formula, case, functional, remark, initial-state chemical shift of the Zn 1s binding energy from its mean in the defect-free film [eV], "Zn 1s BE shift (initial state only, same atom, defective minus pristine) [eV]"
amorphous InGaZnO4 (cooled at 270 K/ps), "Zn atom (bonded to 4 O; 3.50 Å from the defect) at an O vacancy holding one H (charge +1; as H on metal; the missing O was bonded to 2 In and 1 Zn; nearest metals Zn at 1.9 Å, In at 2.1 Å, In at 2.3 Å, Ga at 3.2 Å and Ga at 3.3 Å)", r²SCAN, "not checked against measurements; a learned potential made the glass; without the cell's charged background, about 0.2 eV higher per unit of positive charge; with the core hole its sign may differ", 0.12, 0.31